According to r²SCAN, Gd3CuO6 (gadolinium copper oxide) in No. 2 has an avg. screening shift (O 1s) of 0.97 eV.
According to r²SCAN, V6O11 in P-1 has an avg. screening shift (O 1s) of 0.27 eV.
According to r²SCAN, alpha-NbO2 has an avg. screening shift (O 1s) of 0.90 eV.